Computed values

PBEsol on HSE06 geometries run on ZB gallium monoarsenide, Cr substitutional on Ga, charge -1, spin 2, about Cs symmetry, nucleus: As with 3 Ga at 2.41 to 2.43 Å and 1 Cr at 2.51 Å, 2.51 Å from the atom with the most spin finished: quadrupole coupling eQVzz/h of ⁷⁵As = -84.6 MHz, net spin on the atom (in its Voronoi cell) = 0.006 electrons